Computed values

* Rb<sub>2</sub>TeCl<sub>4</sub>I<sub>2</sub> (No. 87): LDA (remark: doubtful: it includes the strain energy of another functional's geometry) formation enthalpy -1.3 eV atom⁻¹